DFT results

OH-terminated α-cristobalite SiO2(101) bearing 4.9 single Si–OH groups per square nanometer, O atom (in Cl3H2HfO3Zr; bonded to H, Zr and Hf) of the adsorbed product of the step Zr-O-H* + HfCl4 → Zr-O-HfCl3* + HCl (earlier: ZrCl4 binds at O-H and loses Cl as HCl, then H2O replaces the grafted group's Cl with OH, releasing HCl (three times)), 0.61 nm⁻² coverage | r²SCAN on r²SCAN+rVV10 geometries (remark: the product may have lower forms) | Bader charge of O (ground state) -1.32 e | Bader charge of O (with the core hole, counting its charge) -0.83 e | adsorbate's gain of Bader electrons with the core hole (which overstates the charge transfer) 0.14
bare (111)-oriented rhodium surface, O atom (bonded to 3 Rh of the surface) of reacted H2O2 (split into O (on Rh) and H2O (on Rh)), 1.01 nm⁻² coverage | r²SCAN on r²SCAN+rVV10 geometries (remark: other products may be lower) | Bader charge of O (ground state) -0.76 e | Bader charge of O (with the core hole, counting its charge) -0.62 e | adsorbate's gain of Bader electrons with the core hole (which overstates the charge transfer) 0.87
HfZrO4 (space group Pc), aluminum on the hafnium site neighboring the hydrogen interstitial (Al_Hf–H_i), polar orthorhombic, layer-by-layer Hf/Zr ordering on (001), defect charge -2 | DFT-r2SCAN | Bader charge of O (one atom 3.4 Å from the defect's centre) -1.40 e | Bader charge of O (one atom 3.6 Å from the defect's centre) -1.34 e | Bader charge of Hf (one atom 3.7 Å from the defect's centre) 2.61 e | Bader charge of O (one atom 3.8 Å from the defect's centre) -1.32 e | Bader charge of O (one atom 4.9 Å from the defect's centre) -1.30 e
O(2×2)/Ru(0001) surface with hcp-site O at 1/4 ML coverage, O atom (in CO; bonded to C) of reacted COS (split into CO (on Ru) and S (on Ru)), 0.99 nm⁻² coverage | r²SCAN on r²SCAN+rVV10 geometries (remark: other products may be lower) | Bader charge of O (ground state) -1.12 e | Bader charge of O (with the core hole, counting its charge) -0.71 e | adsorbate's gain of Bader electrons with the core hole (which overstates the charge transfer) 0.93
bare (111)-oriented copper surface, O atom (bonded to H and C, and to Cu of the surface; donating an H bond to O) of intact adsorbed hexafluoroacetylacetone (enol), 1.14 nm⁻² coverage | r²SCAN on r²SCAN+rVV10 geometries | Bader charge of O (ground state) -1.18 e | Bader charge of O (with the core hole, counting its charge) -0.80 e | adsorbate's gain of Bader electrons with the core hole (which overstates the charge transfer) 0.60
a-Al2O3 (7.2 OH/nm²), surface O atom (bonded to H and 2 Al; donating an H bond to O; 2.6 Å below the adsorbate-free surface's top heavy atom) beside intact adsorbed HfI4, 0.90 nm⁻² coverage | r²SCAN on r²SCAN+rVV10 geometries (remark: one small patch, and a learned potential made the glass; the surface is metastable, as it has a lower form; a bond of the surface opens) | Bader charge of O (ground state) -1.55 e | Bader charge of O (with the core hole, counting its charge) -0.94 e
OH-terminated β-Ga2O3(010) with 5.8 terminal and 5.8 bridging hydroxyls per nm², surface O atom (bonded to H and 2 Ga, and to Hf of the adsorbate; donating an H bond to O; 1.8 Å below the adsorbate-free surface's top heavy atom) beside the adsorbed product of the step O-H* + Hf(NMe2)4 → O-Hf(NMe2)3* + HNMe2, 0.73 nm⁻² coverage | r²SCAN on r²SCAN+rVV10 geometries (remark: the product may have lower forms) | Bader charge of O (ground state) -1.32 e | Bader charge of O (with the core hole, counting its charge) -0.89 e
cubic Sc2O3 (space group Ia-3), vacancy of Sc, charge -3, on the Sc site with 6 O at 2.12 Å, atom: O with 3 Sc at 1.97 to 2.08 Å, 2.4 Å from the defect | DFT-r2SCAN | Bader charge of O (ground state) -1.31 e | change in the Bader charge of O (from the perfect crystal) 0.07 e
(OH + H)/Si(100)-(2×1) (one pair per dimer, all OH on one side of the row), O atom (in CO; bonded to C) of reacted CO (inserted into a surface Si-Si bond), 0.85 nm⁻² coverage | r²SCAN on r²SCAN+rVV10 geometries (remark: other products may be lower) | Bader charge of O (ground state) -1.11 e
baddeleyite-type HfO2, silicon on the hafnium site neighboring an oxygen interstitial (Si_Hf–O_i), charge state -2, at the O site coordinated by 3 Hf at 2.04–2.14 Å | DFT-r2SCAN | Bader charge of O (one atom 4.4 Å from the defect's centre) -1.50 e | Bader charge of Hf (one atom 4.7 Å from the defect's centre) 2.65 e | Bader charge of Hf (one atom 4.9 Å from the defect's centre) 2.64 e | Bader charge of O (one atom 5.1 Å from the defect's centre) -1.53 e | Bader charge of O (one atom 5.5 Å from the defect's centre) -1.31 e
Mo(110), with half a layer of O in threefold hollows (2×1), O atom (in C8H10O2Ru; bonded to C, and to 2 Mo of the surface) of reacted tricarbonyl(2,3-dimethylbutadiene)ruthenium (split into C8H10O2Ru (on Mo and O) and CO (on Mo)), coverage 0.89 per nm² | r²SCAN on r²SCAN+rVV10 geometries (remark: other products may be lower) | Bader charge of O (ground state) -1.17 e | Bader charge of O (with the core hole, counting its charge) -0.77 e | adsorbate's gain of Bader electrons with the core hole (which overstates the charge transfer) 0.88
clean amorphous InGaZnO4, O atom (bonded to H and C; donating an H bond to O) of intact adsorbed HCOOH, 0.86 nm⁻² coverage | r²SCAN on r²SCAN+rVV10 geometries (remark: one small patch, and a learned potential made the glass; at best metastable, as a reacted form is lower) | Bader charge of O (ground state) -1.23 e | Bader charge of O (with the core hole, counting its charge) -0.74 e | adsorbate's gain of Bader electrons with the core hole (which overstates the charge transfer) 0.18
RuAl(110) (clean surface), O atom (in C4O4W; bonded to C, and to Ru of the surface; O-C 1.19 Å, O-surface Ru 2.29 Å) of reacted W(CO)6 (split into C4O4W (on Al and Ru) and 2 × CO (on Ru)), 1.00 nm⁻² coverage | r²SCAN on r²SCAN+rVV10 geometries (remark: other products may be lower) | Bader charge of O (ground state) -1.19 e | Bader charge of O (with the core hole, counting its charge) -0.76 e | adsorbate's gain of Bader electrons with the core hole (which overstates the charge transfer) 0.79
rutile TiO2 (space group P42/mnm), vacancy of O, charge +2, atom: O with 3 Ti at 1.78 to 1.98 Å, 4.0 Å from the defect | DFT-r2SCAN | Bader charge of O (ground state) -1.14 e | change in the Bader charge of O (from the perfect crystal) 0.03 e
TiN(100) (clean surface), O atom (bonded to C, and to Ti of the surface; O-C 1.18 Å, O-surface Ti 2.25 Å; one of 2 alike) of intact adsorbed tricarbonyl(1,3-cyclohexadiene)ruthenium, 0.86 nm⁻² coverage | r²SCAN on r²SCAN+rVV10 geometries | Bader charge of O (ground state) -1.25 e | Bader charge of O (with the core hole, counting its charge) -0.79 e | adsorbate's gain of Bader electrons with the core hole (which overstates the charge transfer) 0.74 | range of the initial-state O 1s shifts over the like atoms (highest less lowest) 0.19 eV
Nb (space group Im-3m), O migration by the interstitial mechanism, at the highest saddle for diffusion in three dimensions, O next to 4 Nb | DFT-r2SCAN | Bader charge of O -1.32 e | Bader volume of O 9.3 Å³